Formula & Case & Method & Remark & Oxygen-17 hyperfine interaction tensor eigenvalue closest to zero [MHz] & Intermediate-magnitude principal value of the ¹⁷O hyperfine tensor [MHz] & ¹⁷O principal hyperfine coupling constant (largest in magnitude) [MHz] & Core-polarisation term of the isotropic ¹⁷O HFCC [MHz] \\
\hline
alpha-alumina & defect pair of Hf substituting for Al and Ca substituting for Al, charge +2, spin 1, about C1 symmetry, nucleus: O with 3 Al at 1.87 to 1.94 Å, 1 O at 2.13 Å and 1 Ca at 2.14 Å, 5.83 Å from the atom with the most spin & HSE06 & - & 2.31 & 2.48 & -108 & 30.6 \\
monoclinic hafnium oxide & defect pair of an O self-interstitial and Sn substituting for Hf, charge -1, spin 1/2, about C1 symmetry, nucleus: O with 2 O at 2.04 to 2.31 Å and 3 Hf at 2.10 to 2.34 Å, part of the defect and with the most spin & HSE06 & this charge is never the stable one & 41.5 & 42.5 & -251 & 84.9 \\